Simulation summary

Calculations on MgZnAg<sub>4</sub>Si<sub>2</sub>S<sub>8</sub> [Amm2] with BLYP (remark: doubtful: it includes the strain energy of another functional's geometry) yield an E<sub>f</sub> of -0.67 eV per atom.
Calculations on Hf<sub>2</sub>Ta<sub>3</sub> intermetallic [C2/m] with PBEsol yield a lowest optical-branch frequency at the BZ center (negative for an imaginary mode) of 50.63 cm⁻¹.
With SG4, we obtain for a neutral missing As atom (v<sub>As</sub>) in Cs<sub>2</sub>Cd<sub>2</sub>AsBi [P4mm] (pure-element reservoirs, 24-atom supercell) (remark: doubtful: it includes the strain energy of another functional's geometry) a ΔE<sub>f</sub> of 1.83 eV.
With r2SCAN, we obtain for a neutral Rh interstitial in Mg3Ir2RhSn3 [P-62m] (27-atom cell) an electronic density of states near the Fermi level (within about 0.4 eV) of 0.434 states/eV per atom.
Calculations on Hf substituting for Ti (Hf<sub>Ti</sub>) in TiTaCo<sub>3</sub>Cu intermetallic [R3m] (1 of 4 replaced) with BEEF-vdW yield an electronic density of states near the Fermi level (within about 0.4 eV) of 1.331 states/eV per atom.
With r2SCAN, we obtain for the (100) surface of VCu2 [I4/mmm] (8.8 Å film) a mean nearest-neighbour distance of 2.483 Å, a film thickness measured between the outermost atomic centers of 7.479 Å and a shortest nearest-neighbor distance of 2.437 Å.
Calculations on the (010) face of SrSiO<sub>3</sub> [Pna2<sub>1</sub>] (slab thickness = 16.9 Å) with r2SCAN yield an E<sub>surf</sub> of 0.63 J/m².
Calculations on a (101)-oriented film of tantalum arsenide (TaAs<sub>2</sub>) (approx. thickness 10 Å, Ge instead of the outermost As) with PBEsol yield a mean nearest-neighbour distance of 2.653 Å, a vertical distance between the top and bottom atoms of 8.490 Å and a nearest-neighbour distance from a substitution site to the rest of the slab of 2.676 Å.